When a Zn atom (neighbours O at 1.86, 1.93, 2.03 and 2.12 Å; nearest metal Ga at 2.77 Å) in amorphous InGaZnO4 of low density (5.24 g/cm³) (defect-free, quenched sample 3) is calculated with LAK ΔSCF on r2SCAN geometries (remark: not checked against measurements; a learned potential made the glass), the core-level Zn 2p binding-energy shift (relative to its element's mean in the defect-free film) is -0.15 eV.